Simulation summary

Compound  Space group  Case  Theory  Result
monoclinic Pd3Ag2AuO6  P2/m  -  r²SCAN  lowest optical phonon at the zone centre (negative if imaginary) 81.67 cm⁻¹
LiCa2PSe  P4/mmm  -  TASK  hole mass (harmonic mean over directions) 0.470 m_e
SrSiN2  I-42d  -  mBEEF  hole mass (harmonic mean over directions) 1.282 m_e
monoclinic MgHg3SSe2Te  Cm  +1.2% biaxial strain in the (100) plane  GGA-PBEsol  energy relative to the unstrained cell 2.044 meV/atom; mean in-plane stress, positive in tension 0.955 GPa
tetragonal Ti2TaVGe2  P-4m2  -  vdW-DF3-opt2  volume 15.8 Å³/atom
Mg2Zn4S3Te3  P3m1  -  PET-OMAD-S (machine-learned potential)  bulk modulus 52 GPa
tetragonal MnPt7  I4/mmm  -  r2SCAN-L  volume 15.5 Å³/atom
cubic MgPtPdSn  F-43m  -  HSEsol  volume 16.3 Å³/atom